Simulation summary

crystal & case & method & remark & result \\
\hline
conversion of adsorbed WOF$_4$ and adsorbed hydrogen into adsorbed WOF$_3$ and adsorbed HF on W(110) & - & optB88-vdW//rev-vdW-DF2 & this method puts whole depositions too far uphill & reaction energy for separately adsorbed reactants and products 0.88 eV \\
clean Mo(110) & reaction GaMe3 → C3H8Ga* + H* (by C-H scission; GaMe3 = trimethylgallium) at a full inhibitor layer of butanethiol (bound by BuSH → C4H9S* + ½ H2; 5.9 per nm²), 1.54 nm² supercell & r²SCAN+rVV10 & not checked against measurements & reaction energy to the adsorbed products, relative to the separated reactants 0.95 eV \\
step AlCl* + H* ⟶ HCl* + Al* on the mixed Al/Ir-terminated IrAl(110) slab & - & r²SCAN+rVV10//rev-vdW-DF2 & this method puts whole depositions too far uphill & reaction energy for separately adsorbed reactants and products 2.70 eV \\
the reaction Ru(EtCp)(dmpd)* → Ru(cyclo[C(CH2CH3)CCHCHCH])(dmpd)* + H* on Ru(10-15) & dmpd: 2,4-dimethylpentadienyl & r²SCAN+rVV10//rev-vdW-DF2 & this method puts whole depositions too far uphill & reaction energy for separately adsorbed reactants and products -1.73 eV \\
OSG (SiCOH) with one methyl group per Si atom (modeled as Si$_{22}$C$_{22}$O$_{33}$H$_{66}$) & reaction Si-O + HCl → Si-Cl + H-O of one molecule with one Si-O bond, typical-bond average, N = 3 & rev-vdW-DF2 on r²SCAN+rVV10 geometries & the same calculation in r2SCAN+rVV10 missed its lab check on reaction energies; the glass is a bond-switching model & energy change on reaction, starting from the free gas and the gas-free glass (negative when favoured) 0.28 eV \\
Al(111) at a terrace loading of 8.2 H/nm² & etch step *AlH2 + *H → AlH3(g) (the Al is an adatom, and takes H from the terrace), 1.10 nm² surface cell & r²SCAN+rVV10 & not checked against measurements & reaction energy with the separated products as the final state 0.69 eV; reaction energy excluding product desorption -0.07 eV; product desorption energy 0.77 eV; energy of reaction forming the adsorbed product, lowest-energy structure found -0.62 eV; energy to desorb the gaseous product from its lowest-energy adsorbed form found 1.32 eV \\
bare Si0.5Ge0.5(100), with buckled dimers (p(2×2)) & reaction Si2H6 → SiH3* + SiH3*, 1.22 nm² cell & r²SCAN+rVV10 & not checked against measurements; one random arrangement of the alloy & reaction energy to the adsorbed products, relative to the separated reactants -2.19 eV \\
OH-terminated a-WO$_3$ (4.1 OH/nm²) as a model for tungsten native oxide & reaction [C2H5O]* + MoO2Cl2 → Cl* + [C2H5O]MoO2Cl at a full inhibitor layer of ethanol (bound by EtOH + OH* → C2H5O* + H2O; 3.4 per nm²), 1.46 nm² supercell & rev-vdW-DF2//r²SCAN+rVV10 & not checked against measurements; one patch of a glass that a learned potential made & reaction energy from the separated reactants to the separated products 1.50 eV \\
*ZnCl$_2$ → *ZnCl + *Cl over Co(0001) & - & RPBE//rev-vdW-DF2 & this method puts whole depositions too far uphill & reaction energy for separately adsorbed reactants and products -0.80 eV \\
clean Cu(111) & reaction FC6H4NH2 → C6H5FN* + H* (by N-H scission), 0.88 nm² supercell & r²SCAN+rVV10 & not checked against measurements & adsorbed-product state energy with respect to the isolated reactants (with annealing of the surface) -0.79 eV \\
otherwise clean Si(001)-2×1 in which one Ga atom sits in the nearest like top site that has no bond to the site & reaction H* + H* → H2(g) (recombinative desorption) at neighbouring atoms of two dimers in one row (Si-H and Si-H), 2.36 nm² surface cell & rev-vdW-DF2//r²SCAN+rVV10 & not checked against measurements; a bare dimer is flat rather than buckled in some state & ΔE to the non-interacting products (reaction energy) 1.51 eV; surface reaction energy excluding product desorption 1.97 eV \\
the reaction AlBr2Cl* → AlBr2* + Cl* on Al-terminated Al3Ti(110) & - & optB88-vdW//rev-vdW-DF2 & this method puts whole depositions too far uphill & reaction energy for separately adsorbed reactants and products 0.16 eV \\
reaction Ta((CH3)3CN)(N(CH3)2)3* → Ta(CH3C(CH2)(CH3)N)(N(CH3)2)3* + H* on Si-terminated TaSi2(10-12) & - & rev-vdW-DF2 & this method puts whole depositions too far uphill & reaction energy for separately adsorbed reactants and products -0.31 eV \\
Ta(NH$_2$)Cl$_2$* dissociation into TaCl$_2$* + NH$_2$* on the nitrogen-terminated (10$\bar{1}$1) surface of ε-TaN & - & r²SCAN+rVV10//rev-vdW-DF2 & this method puts whole depositions too far uphill & reaction energy for separately adsorbed reactants and products -0.31 eV \\
the reaction SiF2* → SiF* + F* on Si-terminated IrSi(011) (axes b < a < c) & - & optB88-vdW//rev-vdW-DF2 & not checked against measurements & reaction energy for separately adsorbed reactants and products 0.16 eV \\
the reaction Ir(CH2CHCH2)(CO)3* + H* → Ir(CO)3* + CH3CHCH2* on Ir(211) & - & r²SCAN+rVV10//rev-vdW-DF2 & this method puts whole depositions too far uphill & reaction energy for separately adsorbed reactants and products -1.58 eV \\
RhF$_5$* → RhF$_4$* + F* step on the Si-terminated RhSi(011) slab (MnP prototype, axes b < a < c) & - & RPBE//rev-vdW-DF2 & this method puts whole depositions too far uphill & reaction energy for separately adsorbed reactants and products -2.24 eV \\
phosphosilicate glass with one P to eight Si (modelled as Si32P4O74) & reaction Si-O + H2 → Si-H + H-O of one molecule with one Si-O bond, at one 1.63 Å bond picked for a low product, with the attacked Si bonded to 4 O, and the leaving O to 2 Si at an angle of 156° to the bond & r²SCAN on r²SCAN+rVV10 geometries & the same calculation in r2SCAN+rVV10 missed its lab check on reaction energies; the glass is a bond-switching model & energy change on reaction, starting from the free gas and the gas-free glass (negative when favoured) 0.62 eV \\
Al(C$_2$H$_5$)$_3$Cl(ads) + Ti(CH$_3$)Cl$_2$(ads) → Al(C$_2$H$_5$)$_2$Cl(ads) + Ti(C$_2$H$_5$)(CH$_3$)Cl$_2$(ads) on Al-terminated γ-TiAl(110) & - & rev-vdW-DF2 & this method puts whole depositions too far uphill & reaction energy for separately adsorbed reactants and products -0.79 eV \\
ligand dissociation step *Al(N(CH$_3$)$_2$)3 → *Al(N(CH$_3$)$_2$)2 + *N(CH$_3$)$_2$ over the Al–Rh-terminated RhAl (110) facet & - & rev-vdW-DF2 & this method puts whole depositions too far uphill & reaction energy for separately adsorbed reactants and products -0.05 eV \\
hydroxylated m-ZrO$_2$($\bar{1}$11) slab carrying 4.5 bridging OH per nm² & reaction O-H* + Ru(EtCp)2 → O-Ru(EtCp)* + EtCpH (Ru(EtCp)2 = bis(ethylcyclopentadienyl)ruthenium) at a full inhibitor layer of butanethiol (bound by BuSH + OH* → C4H9S* + H2O; 3.0 per nm²), 1.33 nm² supercell & rev-vdW-DF2//r²SCAN+rVV10 & not checked against measurements; other bonds change too & reaction energy to the adsorbed products, relative to the separated reactants 0.59 eV; reaction energy from the separated reactants to the separated products 1.39 eV \\
amorphous Al2O3 with 7.2 OH per nm² & reaction O-H* + WCl5 → O-WCl4* + HCl at a full inhibitor layer of (dimethylamino)trimethylsilane (bound by SiMe3(NMe2) + H* → SiC3H9* + C2H7N; 2.7 per nm²), less one molecule per cell,, 1.11 nm² cell & HSE06-D3(BJ)//r²SCAN+rVV10 & not checked against measurements; one patch of a glass that a learned potential made; the slab has a lower form & reaction energy to the adsorbed products, relative to the separated reactants -2.27 eV; reaction energy from the separated reactants to the separated products -1.79 eV \\
a-SiO$_2$ (4.1 OH/nm²) & reaction [C5H9O2]* + Mo(CO)6 → [C5H9O2]Mo(CO)5* + CO at a full inhibitor layer of pivalic acid (bound by tBuCOOH + OH* → C5H9O2* + H2O; 2.8 per nm²), less one molecule per cell,, 1.45 nm² supercell & ωB97M-V//r²SCAN+rVV10 & not checked against measurements; one patch of a glass that a learned potential made; the slab has a lower form & reaction energy to the adsorbed products, relative to the separated reactants 0.14 eV \\
a-TiO$_2$ (4.1 OH/nm²) & reaction butanal → C4H7O* + H* (as an enolate), 1.46 nm² supercell & rev-vdW-DF2//r²SCAN+rVV10 & not checked against measurements; one patch of a glass that a learned potential made & adsorbed-product state energy with respect to the isolated reactants (with annealing of the surface) -0.52 eV \\